1. monoclinic HfO2 (P21/c), In on Hf's site next to interstitial Li: PBE0 pair binding energy (> 0 is attractive) for In<sub>Hf</sub><sup>0</sup> + Li<sub>i</sub><sup>1+</sup> → (In<sub>Hf</sub>-Li<sub>i</sub>)<sup>1+</sup> 0.25 eV, pair binding energy (> 0 is attractive) for In<sub>Hf</sub><sup>1-</sup> + Li<sub>i</sub><sup>1+</sup> → (In<sub>Hf</sub>-Li<sub>i</sub>)<sup>0</sup> 0.52 eV